First-principles data

Formula; Symmetry; Case; Functional; Remark; Result
gas-phase dissociative ionization e⁻ + MeSO3H → CH3SO2⁺ + OH + 2 e⁻; -; parent molecule: methanesulfonic acid; PBE0-D3(BJ)//ωB97X-D3(BJ); not checked against measurements; thermochemical threshold at 0 K 12.49 eV
Be-substituted GaAs (F-43m, 3.12% Be occupancy on the Ga site, 6.9×10²⁰ cm⁻³); -; periodic array of neutral dopants, at the undoped r2SCAN lattice, no spin-orbit coupling; HSE06 on r2SCAN geometries; this method missed its lab check; "theoretical band gap change of the undoped host at the same hole concentration in a jellium background -0.017 eV; increase in the optical gap ΔE_g,opt (undoped host, equal hole density in jellium) 0.424 eV; optical effective mass of the undoped host with the same number of holes in a jellium background 0.401 m_0; unscreened plasma frequency ħω_p (undoped host, same hole density, compensating jellium) 1.54 eV"
dissociative electron ionisation of an isolated MoCl2 molecule giving neutral MoCl, Cl⁺ and 2 outgoing electrons; -; -; ωB97M-V//ωB97X-D3(BJ); not checked against measurements; thermochemical threshold at 0 K 16.93 eV
AlMe2Cl on clean IrO2(110); -; coverage 0.83 per nm², intact; rev-vdW-DF2; "the same calculation in r2SCAN+rVV10 missed its lab check; the thin slab distorts; at best metastable, as a reacted form is lower in r2SCAN+rVV10"; adsorption energy with respect to 1/2 (AlMe2Cl)2(g) -2.45 eV
OH-terminated a-InGaZnO4, 6.9 OH/nm²; -; etch step *Ga + *OH + HF(g) + H2O(g) → *Ga-F + H2O(g) + H2O(g) (HF turning OH into H2O, with H2O as the proton's relay, with its F going to Ga), 1.16 nm² cell; HSE06-D3(BJ)//r2SCAN+rVV10; "not checked against measurements; one patch of a glass that a learned potential made; the surface is metastable, as it has a lower form"; "total co-adsorption energy of the two molecules in the initial state, negative for binding -1.70 eV; ΔE_r from isolated reactants to desorbed products -0.34 eV; E_rxn at the best site found, isolated reactants to isolated products -0.36 eV; reaction energy to the adsorbed products, referenced to the separated reactants, excluding desorption -1.55 eV; combined desorption energy of the two gas-phase products 1.21 eV"
silicon; -; Ga–C defect pair (Ga_Si–C_i), charge 0, spin 1/2, about C2v symmetry, nucleus: Si with 4 Si at 2.33 to 2.36 Å, 3.23 Å from the atom with the most spin, mean of 4 alike; r2SCAN on HSE06 geometries; -; site spin magnetisation (Voronoi-cell integration) 0.034 electrons
cubic boron nitride; -; Si on the B site (SiB), charge +1, no free-carrier scattering, 1e20 defects/cm³, 300 K, relaxation-time approximation; HSE06 (partly with r2SCAN force constants) + T-matrix and Boltzmann transport; "the same calculation in r2SCAN missed its lab check on dopants that give free carriers; the defect's scattering is probably a little low"; "cut-off frequency below which phonon modes account for 50% of the lattice heat conduction 7.4 THz; Λ_ph at 50% cumulative κ_ph 440 nm"
the aqueous oxidation of the Si-Si bond of Si(SiH3)F2-SiH3 (a cluster model of silicon) by H2O2 with H3O⁺; -; 3 further explicit waters, etchant at 1 mol/L, its parts already together, multistep oxidation; LC-ωPBE-D3(BJ)/SMD//B3LYP-D4; this method missed its lab check; "complexation free energy at 25 °C (reactant complex minus separated reactants) 23.9 kJ mol⁻¹; free energy ΔG of the reaction intermediate referenced to infinitely separated reactants (adduct, 25 °C) 51.5 kJ mol⁻¹; Gibbs free energy of TS2 (Si–O formation, Si–Si and O–O cleavage, H transfer) relative to the separated reactants at 25 °C 93.8 kJ mol⁻¹; G_rel of the product complex (25 °C, reference: infinitely separated reactants) -527.2 kJ mol⁻¹"
A-lanthana; -; Al–O defect pair (Al_La–O_i), in its lowest form at each charge; r2SCAN; "the pair may not be bound; not checked against measurements"; "(0/2-) level relative to the valence band maximum 1.20 eV; dε(0/-2)/dP, referenced to the VBM 22 meV/GPa; d(E_C − E_T)/dp, 0/-2 level -20 meV/GPa"
amorphous In-Zn-O with In:Zn = 1:5; -; "Zn atom (bonded to 4 O; 2.98 Å from the defect) at interstitial H (charge +1; as a hydroxyl; nearest metals Zn at 2.4 Å, Zn at 2.5 Å, Zn at 2.6 Å, Zn at 2.6 Å and Zn at 2.7 Å)"; LAK on r2SCAN geometries; "such values missed their lab check; a learned potential made the glass; includes a lasting rearrangement of the glass"; C_Q(⁶⁷Zn) -14.3 MHz
dimolybdenum nitride; I4_1/amd; Ni on the N site (NiN), rich limits set by the pure elements or spontaneous vacancies, ignoring other compounds; optB86b-vdW on r2SCAN geometries; "not checked against measurements; the host's order may not be its lowest; the perfect host can distort, which makes this less sure"; "Ni impurity formation energy in the Mo-rich limit, referenced to bulk Ni 3.44 eV; Ni impurity formation energy in the N-rich limit, referenced to bulk Ni 3.95 eV"
gas-phase dissociative ionization e⁻ + Sn(OtBu)4 → Sn(OtBu)3⁺ + OtBu + 2 e⁻; -; -; B2GP-PLYP-D3(BJ)//ωB97X-D3(BJ); not checked against measurements; thermochemical threshold at 0 K 10.19 eV
CH2* → CH* + H* on W(110); -; -; r2SCAN+rVV10//rev-vdW-DF2; the same calculation in rev-vdW-DF2 missed its lab check; barrier height from the adsorbed reactant to the transition state 0.09 eV
gaseous germanium tetraiodide (GeI4); -; "I atom (bonded to Ge; one of 4 alike), isolated molecule"; PBEsol ΔSCF on r2SCAN+rVV10 geometries; -; "I 3d5/2 core-electron binding energy (CEBE) relative to vacuum after calibration to a single measured line 626.42 eV; I 3d5/2 binding energy shift relative to I bonded to H in gas-phase HI -1.14 eV"
amorphous SiO2 with 4.1 Si-CH3 per nm²; -; recoil ejection of O from the surface, kick along the outward normal to the O atom, which has 2 O-Si bonds to the surface and lies 1.86 Å below the highest atom, 1.45 nm² cell at 0 K, one trajectory after a recoil of 10.5 eV; r2SCAN molecular dynamics; a learned potential made the glass; "net potential-energy increase ΔE_p after 4.95 fs 2.19 eV; net potential-energy increase ΔE_p after 11.02 fs 5.67 eV; net potential-energy increase ΔE_p after 19.48 fs 8.06 eV; net potential-energy increase ΔE_p after 31.48 fs 8.68 eV; net potential-energy increase ΔE_p after 47.98 fs 9.07 eV; net potential-energy increase ΔE_p after 65.98 fs 9.19 eV"
splitting of chemisorbed SiFCH3 into adsorbed SiCH3 and a fluorine adatom on Si-terminated TaSi2(10-12); -; -; r2SCAN+rVV10//rev-vdW-DF2; "the same calculation in rev-vdW-DF2 missed its lab check; the surface itself rearranges"; barrier height from the adsorbed reactant to the transition state 0.30 eV